Simulation summary

A neutral vacant gallium site (next to 1 Ga and 3 Te) in a sheet of ordered GaTe<sub>0.5</sub>Se<sub>0.5</sub> (36 atoms per supercell) was studied in GGA-PBE (remark: doubtful), where its E<sub>vac</sub> − E<sub>F</sub> equals 4.8 eV.
The (001) surface of rutile HfO<sub>2</sub> (4.9 Å thick layer) was studied in GGA-PBE, where its ionisation energy equals 4.8 eV.
IrCo<sub>2</sub>Ag (Pmmm, no. 47) was studied in GGA-PBEsol, where its density of states within about 0.2 eV of the Fermi energy equals 1.345 states/eV per atom, its average Fermi velocity equals 2.418 10⁵ m/s, its spin polarization ratio near the Fermi energy equals -43.63 %, its maximum local spin moment equals 1.621 Bohr magnetons, its Voigt–Reuss–Hill shear modulus equals 95.38 GPa and its Hill-averaged Young's modulus equals 243.6 GPa.
Within PBE+D3(BJ), CdHfCl6 (R3) is found to have a lattice constant a of 6.487 Å, a unit-cell edge length c of 17.61 Å, a mass per unit volume of 3.910 g/cm3, a mean NN distance of 2.488 Å and a mean interlayer spacing ⟨d⟩ of 5.868 Å.
KLaTi2O6 (I-42m) was studied in r²SCAN, where its enthalpy of formation equals -3.3 eV atom⁻¹.
ordered Zn<sub>0.75</sub>Hg<sub>0.25</sub>Te (P-43m, no. 215) was studied in GGA-PBEsol, where its compression modulus equals 47 GPa.
Within LDA, a neutral vacant sulfur site in a sheet of ordered AlSe<sub>0.5</sub>S<sub>0.5</sub> (36 atoms per supercell) is found to have an electron affinity χ of 4.6 eV.
Within rev-vdW-DF2, a 2D form of alpha-PbO (P4/nmm, no. 129) (number of layers: 3) is found to have an electron affinity χ of 2.7 eV.